We ran r2SCAN on Al3 Mg3 Pd1 Si2 (space group P-62m, no. 189) and found that its density of electronic states at ε$_{F}$ is 0.18 per eV per atom.